Simulation summary

perovskite compound SrSnO$_3$, pseudomorphic (111) layer, equibiaxial strain -2%, crystal symmetry P21/c; r²SCAN+rVV10 (remark: not checked against measurements); strain energy relative to the unstrained cell 53.6 meV per formula unit; average biaxial stress (+ tensile, − compressive) -6.7 GPa
beta-Ga$_2$O$_3$ [C2/m], Ga-site Na (NaGa), charge -1, spin 1/2, on the Ga site with 6 O at a mean 2.00 Å, about C1 symmetry, nucleus: Ga with 4 O at 1.83 to 1.85 Å, 3.16 Å from the atom with the most spin; DD-PBE0 on HSE06 geometries (remark: the isotropic part lacks core polarization); A$_{iso}$(⁶⁹Ga) -6.38 MHz; b(⁶⁹Ga) (axial hf term, A∥ = a + 2b) 0.39 MHz
amorphous HfO2 with 6.7 OH per nm², reaction O-H* + HfI4 → O-HfI3* + HI at a full inhibitor layer of (dimethylamino)trimethylsilane (bound by SiMe3(NMe2) + H* → SiC3H9* + C2H7N; 2.5 per nm²), less one molecule per cell,, 1.19 nm² cell, gas at 10 Pa; transition-state theory on ωB97M-V//r²SCAN+rVV10 (remark: not checked against measurements; one patch of a glass that a learned potential made; the rate leaves out the wait in a deeper state, so may be far too fast; with estimated vibrations); −k$_B$ d ln k$_{des}$/d(1/T) of the gaseous product at 250 °C 0.40 eV; log10 k$_{des}$ (k$_{des}$ in s⁻¹) for the gaseous product at 250 °C 11.6
O-deficient site (V_O) with added N close to the a-Al$_2$O$_3$/a-In$_3$GaZn$_2$O$_8$ interface, at a depth of 6.7 Å in amorphous In$_3$GaZn$_2$O$_8$ from interface 2; HISS (remark: one site in one model; the defect moves or rebonds away from this site; a lower structure may be missing; not checked against measurements); N binding energy at fixed charge state q = +2 (free-atom reference, positive = bound) 1.04 eV; energy gain on capture of a free N atom (positive if bound), Fermi level at the a-In$_3$GaZn$_2$O$_8$ conduction band minimum 3.39 eV
amorphous InGaZnO$_4$, Ga atom (with a share of the trapped electrons; neighbours O at 1.84, 1.87 and 1.88 Å; nearest metal In at 2.63 Å; 5.1 Å from the defect) at interstitial H (charge -1; as a hydroxyl; nearest metals Zn at 2.3 Å, Ga at 2.3 Å, In at 2.6 Å, Ga at 2.7 Å and Ga at 3.2 Å); r²SCAN ΔSCF (remark: not checked against measurements; a learned potential made the glass; it may ionize in a larger cell; metals trap two of the electrons, and in HSE06 such forms are almost never as stable as charge +1; includes a lasting rearrangement of the glass; without the cell's charged background, about 0.2 eV higher per unit of positive charge); Ga 2p core-level binding energy shift relative to the Ga average in the defect-free film -0.93 eV
Ta3N5 [Cmcm], Sb on Ta's site, on the 8f site with 6 N neighbours at a mean 2.09 Å; hybrid DFT (HSE06); only stable charge state 0.00 e
isolated Mo adatom on Mo(110) with 0.25 ML of Ta substituted into the surface layer; r²SCAN+rVV10 (remark: the added element's arrangement is assumed); nearest-neighbour distance to Mo at the saddle point for the most facile hop 2.29 angstrom; z$_{TS}$ − z$_{top}$(clean) for the lowest-barrier hop 1.83 angstrom; net Bader charge at the saddle point of the lowest-energy hopping path -0.15 e; magnitude of the Hirshfeld atomic spin population N↑ − N↓ of the adatom at the easiest hop's saddle point 0.00 μB
Au adatom on freestanding monolayer 2H-MoS$_2$ under 2% biaxial tensile strain; hybrid DFT (HSE06) (remark: not checked against measurements); binding energy of the free neutral atom to the sheet (positive if bound) 0.46 eV
4H-SiC, Si-site vanadium neighboring F at an interstitial site, 4H polytype, charge +1, Cs symmetry, atom: the defect's F, with 1 C and 1 V as neighbours; HSE06 at r²SCAN's lattice (remark: further local modes may be missing); ω$_E$ (stiffest axis, all other atoms clamped) 809 1/cm
beta-MoSi2 [P6222], Te on Si's site, with the pure elements as reservoirs; r²SCAN with HSE06 band edges (remark: an unsure finite-size correction; not checked against measurements); formation energy with the Fermi level at midgap 4.39 eV; favoured charge state with the Fermi energy at the middle of the band gap 2 e
bcc Nb, migration of the C interstitial, path: the lowest for long-range travel; DFT-PBEsol (remark: this method makes the host too soft in shear; an unconfirmed saddle; this method missed its lab check); migration barrier at a hydrostatic volumetric strain of -1.5% 1.454 eV; migration barrier at a hydrostatic volumetric strain of +1.5% 1.425 eV; lowest migration barrier over all orientations under -2% biaxial strain in the (110) plane 1.368 eV; lowest migration barrier over all orientations under +2% biaxial strain in the (110) plane 1.476 eV; lowest migration barrier over all orientations with uniaxial stress along [100] giving -1% strain 1.397 eV; lowest migration barrier over all orientations with uniaxial stress along [100] giving +1% strain 1.470 eV
Ti(NH$_2$)Br(ads) → TiBr(ads) + NH$_2$(ads) on mixed-terminated (N/Ti) TiN(100); r²SCAN+rVV10//rev-vdW-DF2 (remark: this method puts whole depositions too far uphill); reaction energy at infinite separation of the adsorbed species 1.84 eV
Mg-Zr co-doped wurtzite AlN with 8.33% Mg and 8.33% Zr on the cation sites, unstressed, disorder represented by a single Al$_{40}$Mg$_4$Zr$_4$N$_{48}$ quasirandom cell; r²SCAN+rVV10 (remark: this method missed its lab check); in-plane optical dielectric constant (perpendicular to c) 4.57; optical dielectric constant along the c-axis 4.82
Sc at the Σ5 (310)[001] symmetric tilt grain boundary in fcc Cu, 1.24 solute atoms per nm²; RPBE (remark: the same calculation in r2SCAN missed its lab check); most negative segregation energy among the sites, from the most stable site in bulk Cu (negative = attractive) -1.22 eV
the gas-phase reaction TiF3Cl → TiF2Cl + F; PBE0-D3(BJ); reaction enthalpy for bond cleavage at 298 K 531.2 kJ/mol; ΔS(298 K, 1 bar) for the reaction 150 J/(mol K)
bilayer of MoSSe (S-Mo-Se from the bottom) in AbA BcB stacking, stacking listed bottom to top, anions in uppercase; DFT (LDA) (remark: not checked against measurements); calculated E$_g$ 0.9 eV
gas-phase ion-pair formation e⁻ + InH(NMe2)2 → In(NMe2)2⁺ + H⁻ + e⁻; B2GP-PLYP-D3(BJ)//ωB97X-D3(BJ) (remark: not checked against measurements; a ground state's spin is unsure); thermochemical onset at 0 K 8.68 eV
the reaction C2H2* → 2 CH* on Rh(111) precovered with 3.0 CHC per nm², 1.01 nm² cell; r²SCAN+rVV10//rev-vdW-DF2 (remark: the same calculation in rev-vdW-DF2 missed its lab check on clean surfaces' barriers; any barrier to entering the layer is left out; the slab's lower magnetic state isn't used); E$_{TS}$ relative to the gas-phase reactant -2.07 eV
α-cristobalite SiO$_2$(101) surface with 4.9 single silanol groups per nm², Hf atom (in Br2HHfS; bonded to S and 2 Br, and to 2 O of the surface) of the adsorbed product of the step O-HfBr3* + H2S → O-HfBr2(SH)* + HBr (earlier: HfBr4 binds at O-H and loses Br as HBr), adsorbate coverage of 0.61 per nm²; r²SCAN on r²SCAN+rVV10 geometries (remark: the product may have lower forms); atoms-in-molecules (AIM) charge on Hf in the ground state 2.35 e; Bader charge of Hf with the core hole (hole charge included) 2.32 e; core-hole-induced increase in the adsorbate's Bader electron count (overestimates CT) 0.28
the reaction Ta(NH)Cl* → TaNCl* + H* on N-terminated ε-TaN(10-11); rev-vdW-DF2 (remark: this method puts whole depositions too far uphill); reaction energy at infinite separation of the adsorbed species -0.71 eV
sphalerite ZnTe, C at an interstitial site ($\mathrm{C_{i}}$); hybrid DFT (HSE06) (remark: a lower state may be missing; this method missed its lab check); upper limit of the stable charge-state range 1 e
CH$_3$OH(ads) on Mo$_3$Si(110) with Si termination; r²SCAN+rVV10//rev-vdW-DF2 (remark: the same calculation in rev-vdW-DF2 missed its lab check on binding energies); adsorption Gibbs free energy ΔG$_{ads}$(T, p) at T = 200 °C and p = 10 Pa, harmonic approximation 0.38 eV; adsorption Gibbs free energy ΔG$_{ads}$(T, p) at T = 300 °C and p = 10 Pa, harmonic approximation 0.62 eV; adsorption Gibbs free energy ΔG$_{ads}$(T, p) at T = 400 °C and p = 10 Pa, harmonic approximation 0.86 eV
CH$_3$C(C)CH(ads) → CH$_3$CC(ads) + CH(ads) on TaSi$_2$(10$\bar{1}$2) with Si termination; harmonic transition-state theory on r²SCAN+rVV10//rev-vdW-DF2 (remark: the same calculation in rev-vdW-DF2 missed its lab check on barriers); log₁₀ of the forward rate constant k$_f$ (s⁻¹) at 200 °C -4.6; log₁₀ of the forward rate constant k$_f$ (s⁻¹) at 300 °C -1.6; log₁₀ of the forward rate constant k$_f$ (s⁻¹) at 400 °C 0.6; lg(k$_{rev}$/s⁻¹) at 300 °C, site-normalised, unit coverages 0.8
amorphous Si$_3$N$_4$ surface with 4.3 F/nm² and 4.3 NH/nm², etch step (*N)SiF3 + COF2(g) → *N(COF) + SiF4(g) (COF2 breaking the last Si-N back bond; once the site has reacted with 2 HF), initial d(Si-F) = 1.57, 1.58, 1.58 Å and d(Si-N) = 1.67 Å at the reacting Si, 1.67 Å bond broken, cell area 1.16 nm²; r²SCAN+rVV10 (remark: one patch of a glass that a learned potential made; one site of one small amorphous model; the surface is metastable, as it has a lower form); highest occupied orbital energy of the initial slab on the absolute vacuum scale -6.19 eV; vacuum-aligned LUMO level of the starting slab -1.97 eV; Δμ$_z$ per cell (TS − initial surface, z pointing out of the surface) -0.25 e Å; net charge on the reacting N atom at the transition state from Hirshfeld population analysis -0.27 e
pristine NiAl(110), N atom (bonded to 2 H and C, and to Al of the surface) of intact adsorbed tBuNH2, adsorbate coverage of 1.08 per nm²; RPBE ΔSCF on r²SCAN+rVV10 geometries (remark: not checked against measurements); core-level N 1s binding-energy shift (relative to N bonded to 2 H and C in gaseous tBuNH2, after adding the adsorbate-free surface's work function) 0.00 eV
free pair of neutral boron and aluminum atoms, lowest electronic state found, relative to the separated-atom limit; scalar-relativistic Hartree-Fock (remark: not checked against measurements); two-body interaction energy at 0.7 Å separation 77.32 eV; two-body interaction energy at 0.8 Å separation 51.53 eV; two-body interaction energy at 0.9 Å separation 35.93 eV; two-body interaction energy at 1 Å separation 25.55 eV; two-body interaction energy at 1.1 Å separation 18.07 eV; two-body interaction energy at 1.2 Å separation 12.50 eV
initially bare α-Al2O3(0001), after replacing 2.9 O per nm² by 2 F each, removal of one surface atom as AlF3(g), 1.37 nm² cell; HSE06//r²SCAN+rVV10 (remark: not checked against measurements; an upper bound); minimum removal energy over the sites sampled, any ligands coming from the surface 5.08 eV
the gas-phase reaction CH3CH(CH3)NCHCH3 → CH3CHCH2 + CH3CHNH; ωB97M-V//PBE0-D3(BJ) (remark: not checked against measurements); 298 K enthalpy of reaction 89.9 kJ/mol
SiClI3 adsorbed on Si-terminated Mo5Si3(110); rev-vdW-DF2 (remark: this method missed its lab check on binding energies; some starts fell apart, so it may be short-lived); adsorption Gibbs free energy ΔG$_{ads}$(T, p) at T = 200 °C and p = 10 Pa, harmonic approximation -1.12 eV; adsorption Gibbs free energy ΔG$_{ads}$(T, p) at T = 300 °C and p = 10 Pa, harmonic approximation -0.84 eV; adsorption Gibbs free energy ΔG$_{ads}$(T, p) at T = 400 °C and p = 10 Pa, harmonic approximation -0.57 eV
amorphous multicomponent oxide with In, Ga and Zn cations in a mole ratio of 3:1:1, O atom (neighbours Ga at 1.86 Å (which has 4 O), In at 2.09 Å (5 O), In at 2.17 Å (6 O), In at 2.60 Å (6 O)), defect-free, melt-quenched sample 3, broadened by 1 eV, energy scale aligned to the experimental peak of ZnO; LAK with a full core hole on r²SCAN geometries (remark: such values missed their lab check; a learned potential made the glass); leading-edge position of the O K-edge XAS at σ$_{abs}$ = 0.25 Mb 531.97 eV; intensity-weighted mean energy of the O K-edge absorption (528–548 eV) 538.44 eV; photon energy of the 1st of 4 absorption maxima at the oxygen K edge 534.7 eV; hν at the 2nd of 4 O K-edge absorption maxima 537.9 eV; hν at O K-edge XAS peak 3 of 4 540.8 eV; O K-edge NEXAFS peak position (4th of 4) 544.3 eV
a-Ta$_2$O$_5$ surface, OH coverage 4.7 nm⁻², reaction O-H* + TiCl4 → O-TiCl3* + HCl (first ligand exchange), 1.27 nm² surface cell; rev-vdW-DF2//r²SCAN+rVV10 (remark: r2SCAN+rVV10 missed its lab check on barriers; a lower path may exist; one patch of a glass that a learned potential made); activation energy with respect to the adsorbed reactant 0.55 eV; energy of the transition state above the separated reactants -0.45 eV; E$_a$,rev (from adsorbed products) 0.55 eV; E$_a$,overall incl. desorption (largest energy increase from any state to a later one) 0.55 eV
diamond cubic Si [Fd-3m], Au on Si's site next to N on Si's site, charge 0, spin 1, about C3v symmetry, nucleus: N with 3 Si at 1.85 Å, part of the defect, 2.97 Å from the atom with the most spin; DD-PBE0 on HSE06 geometries (remark: the ground state is unsure); isotropic part of the nitrogen-14 hyperfine tensor 0.10 MHz; nitrogen-14 anisotropic hyperfine parameter (A∥ − a)/2 -0.17 MHz; ¹⁴N nuclear quadrupole coupling constant -2.97 MHz; spin-up minus spin-down electron count in the atom's Voronoi cell 0.014 electrons